Simulation summary

silver dithionate (#12) by r2SCAN+D3(BJ) → lattice parameter a 6.856 Å, b 7.558 Å, unit cell dimension c 6.678 Å, density 4.061 g cm⁻³, average nearest-neighbor distance ⟨dNN⟩ 1.637 Å, lattice angle β of the conventional cell 117.3 deg
Ba₄As (#221) by HSE → average DOS within approximately ±0.4 eV of the Fermi level 0.874 states/eV per atom, Voigt–Reuss–Hill shear modulus 10.22 GPa, VRH Young's modulus 25.52 GPa, C11 36.54 GPa, C12 7.09 GPa, C44 7.97 GPa
yttrium selenide fluoride (#62), neutral Se vacancy, 24-atom simulation cell, with respect to the elemental phases by GGA-PBEsol → energy of formation 4.40 eV
(101̄1) Pt₂CuIn₄ surface (#166), 7.4 Å slab by r2SCAN+SOC (remark: doubtful: it includes the strain energy of another functional's geometry) → surface energy 0.82 J/m^2